Calculated properties

According to r2SCAN + SOC + Boltzmann transport with a constant mean free path, NiAs-type NiBi (after r2SCAN structural relaxation) (remark: not checked against measurements) has a transverse ordinary magnetoresistance Δρ/ρ0 (three-axis mean, B × mean free path = 100 T·nm) of 1.0 %, a transverse ordinary magnetoresistance Δρ/ρ0 (three-axis mean, B × mean free path = 1000 T·nm) of 34 %, an ordinary (orbital) longitudinal magnetoresistance averaged over three axes at a field–mean-free-path product of 100 T nm of 0.34 % and an ordinary (orbital) longitudinal magnetoresistance averaged over three axes at a field–mean-free-path product of 1000 T nm of 11 %.